When Sc2Rh4ZnAl in P4/mmm is calculated with hybrid DFT (HSE06) (remark: without LO-TO splitting), the highest phonon wavenumber at q = 0 (without LO–TO splitting) is 358 cm⁻¹.

When ordered Hg0.5Zn0.5S0.5Se0.5 in P2/m is calculated with PET-OMat-S (machine-learned potential) (remark: without LO-TO splitting), the highest phonon wavenumber at q = 0 (without LO–TO splitting) is 229 cm⁻¹.

When Hf2RuGe2 in P4/mbm is calculated with DFT-PBEsol (remark: without LO-TO splitting), the highest phonon wavenumber at q = 0 (without LO–TO splitting) is 289 cm⁻¹.

When ordered Rb0.5Na0.5CuH2 in F-43m is calculated with PET-OMat-S (machine-learned potential) (remark: without LO-TO splitting), the highest phonon wavenumber at q = 0 (without LO–TO splitting) is 1815 cm⁻¹.

We ran SevenNet-l3i5 (machine-learned potential) on Pt5SnSb in P4/mmm (remark: without LO-TO splitting) and found that its highest phonon wavenumber at q = 0 (without LO–TO splitting) is 191 cm⁻¹.

When FeCu2Al4 in I4/mmm is calculated with EAM (force field) (remark: without LO-TO splitting), the highest phonon wavenumber at q = 0 (without LO–TO splitting) is 316 cm⁻¹.

When C14H8N2 in P2_1 is calculated with r2SCAN+D3(BJ) (remark: doubtful: this method may have relaxed the cell to another structure than the given one; without LO-TO splitting), the highest phonon wavenumber at q = 0 (without LO–TO splitting) is 3239 cm⁻¹.

We ran DFT-PBEsol on Be2Hf in P6/mmm (remark: without LO-TO splitting) and found that its highest phonon wavenumber at q = 0 (without LO–TO splitting) is 629 cm⁻¹.